4H-silicon carbide, Si-site P complexed with a Si vacancy (P_Si–V_Si), 4H polytype, charge -2, spin 1/2, on the hexagonal site of Si and the quasi-cubic site of Si, about C1 symmetry, nucleus: C with 4 Si at 1.87 to 1.91 Å, 2.93 Å from the atom with the most spin
functional: hybrid DFT (HSE06)
smallest-magnitude principal component of the carbon-13 HFC tensor: 13.7 MHz
¹³C hyperfine tensor eigenvalue with the second-largest absolute value: 13.9 MHz
¹³C hyperfine principal value Azz (largest in magnitude): 23.8 MHz
core-polarization contribution to the ¹³C isotropic hyperfine coupling constant: -3.12 MHz

carbon (No. 227), Cu on a lattice site (Cu_C), charge -1, spin 1, about C2v symmetry, nucleus: C with 4 C at 1.53 to 1.55 Å, 3.86 Å from the atom with the most spin, mean of 4 alike
functional: hybrid DFT (HSE06)
smallest-magnitude principal component of the carbon-13 HFC tensor: 7.10 MHz
¹³C hyperfine tensor eigenvalue with the second-largest absolute value: 7.18 MHz
¹³C hyperfine principal value Azz (largest in magnitude): 10.5 MHz
core-polarization contribution to the ¹³C isotropic hyperfine coupling constant: -0.89 MHz